Computed values

- Pt1 Se2, 2D sheet: PBEsol ionization energy 5.73 eV
- SnGeO2, sheet, +2.4% uniaxial strain along a shortest lattice vector: WC ionization energy 5.34 eV
- ZrSnS4, sheet: PBEsol ionization energy 6.50 eV
- Cd3 Cl8 Zn1, 2D sheet: r2SCAN ionization energy 8.12 eV
- PtTe2, sheet: LDA ionization energy 4.94 eV
- Hf1 S1 Se1, 2D sheet: LAK (remark: doubtful) ionization energy 6.35 eV
- Mo1 S1 Se1, 2D sheet: r2SCAN ionization energy 5.79 eV
- S4 Sn1 Ti1, 2D sheet: HSE06 ionization energy 7.00 eV
- I6 Pb1 Sn1, 2D sheet, under an in-plane biaxial strain of +2.4%: HSE06+D3(BJ) ionization energy 6.84 eV
- Mo1 Se4 W1, 2D sheet: PBE0@PBE ionization energy 5.73 eV
- Cd1 I2, 2D sheet: PBEsol+D3 ionization energy 6.19 eV
- Sc2Sb2SeS3Te2, sheet: PBE (remark: doubtful) ionization energy 6.07 eV